GaAl6 (C2/m) was studied in GGA-PBEsol, where its lattice parameter along the a axis equals 9.415 angstrom, its cell length b equals 2.856 angstrom and its c-axis lattice parameter equals 8.536 angstrom.